DFT results

According to r2SCAN+D3(BJ), La substituting for Ta (site 2 of 2) in 1T'-TaTe2 [C2/m] (16.7% La) has a lattice parameter a of 15.02 Å, a b-axis length of 3.848 Å, a length of lattice vector c of 9.477 Å, an average distance from the dopant site to its 6 nearest neighbors of 3.066 Å and a relative change in volume per atom of 8.663 %.

At the r2SCAN meta-GGA level, P on the Si site (site 3 of 7) in orthorhombic Ge5Si7 [Pmm2] (substituted fraction x = 1/28) shows a lattice parameter a of 3.906 Å, a b-axis length of 3.921 Å, a length of lattice vector c of 16.51 Å, an average distance from the dopant site to its 4 nearest neighbors of 2.412 Å and a relative change in volume per atom of -0.270 %.

At the r2SCAN meta-GGA level, triclinic La5B2N4O2 [P-1] shows a lattice parameter a of 3.651 Å, a b-axis length of 6.510 Å and a length of lattice vector c of 9.044 Å.

At the r2SCAN+D3(BJ) level, Ir substituting for Ta in Ta2PdS6 [C2/m] (1 in 6) shows a lattice parameter a of 11.81 Å, a b-axis length of 3.251 Å, a length of lattice vector c of 9.889 Å, an average distance from the dopant site to its 7 nearest neighbors of 2.437 Å and a relative change in volume per atom of -1.029 %.